r2SCAN+rVV10 gives BF3 on θ = 0.25 ML O (hcp hollows, 2×2) on Ru(0001) (coverage 0.99 per nm², intact) a surface deformation energy of 0.29 eV, an adsorbate deformation energy of 1.65 eV, an interaction energy of the deformed adsorbate and surface of -2.70 eV, a change in nonlocal dispersion energy on adsorption of -0.26 eV, a zero-point energy change upon adsorption (ΔZPE) of 0.01 eV and a maximum adsorbate vibrational wavenumber (harmonic approximation) of 1282 cm⁻¹. r²SCAN predicts that the Σ13 (111) twist grain boundary in diamond-cubic Si (remark: from thin grains and few k-points, so it can be tenths of an eV off) has a highest occupied level relative to the bulk valence band maximum of -0.12 eV and a lowest empty level referenced to the bulk CBM of 0.15 eV. GGA-PBEsol predicts that the P interstitial (P_i) in β-silicon nitride (in the lowest form on its migration path) (remark: a rival form or path lies close; not checked against measurements) has a relaxation volume for q = +1, EF at the VBM of 4.3 Å3 and a relaxation volume in charge state +1 with the Fermi level at the conduction band minimum of 6.4 Å3. ωB97M-V/SMD//B3LYP-D4 with 12 explicit outer waters predicts that the [Cu(C2H3N)(H2O)3]⁺ cation in water (tetrahedral, singlet, ligand bound by 1 N; ligand, in any protonation state: acetonitrile) has a summed IAO partial charge of the outer waters of 0.23 e.